Computed values

Fe8Al [R-3], (3-1-21) surface by r²SCAN => surface energy 2.6 J/m2